Computed values

HSE06 + transition-state theory with r2SCAN prefactors run on an O vacancy in amorphous InGaZnO4 (cooled at 3 K/ps), 168-atom sample no. 2 (remark: a learned potential made the glass; not checked against measurements; corrected for the glass's own relaxation) finished: log10 of the defect diffusion coefficient in cm²/s at 100 °C, with the Fermi level at the CBM and trapping at charge 0 = -20.6, log10 of the defect diffusion coefficient in cm²/s at 200 °C, with the Fermi level at the CBM and trapping at charge 0 = -16.1, log10 of the defect diffusion coefficient in cm²/s at 300 °C, with the Fermi level at the CBM and trapping at charge 0 = -13.2, log10 of the defect diffusion coefficient in cm²/s at 400 °C, with the Fermi level at the CBM and trapping at charge 0 = -11.2